Computed values

formula  symmetry  system  theory  magnetic moment [μB per atom]
MnFe2CoNi  Fmm2  -  HSE12s  2.48
Mn3FePt2Ni6  Pmm2  -  r2SCAN  1.61
Na2Fe2OSe2  I4/mmm  AFM ↑↓↑↓  HSE06  0.00
TiVO3  R3c  -  PBE+U  0.00